First-principles data

At the LDA (VWN) level, a sheet of GeSe (No. 166) (1L nanosheet) (remark: doubtful) shows a harmonic mean of the directional hole effective masses of 1.637 m₀. At the LAK level, SnSiO₄ (No. 7) (remark: doubtful) shows a harmonic mean of the directional hole effective masses of 2.710 m₀. According to r2SCAN meta-GGA, ScIn₄N₅ (No. 87) has a harmonic mean of the directional hole effective masses of 0.551 m₀. According to r²SCAN+D3(BJ), NbVO₅ (No. 11) has a harmonic mean of the directional hole effective masses of 2.131 m₀.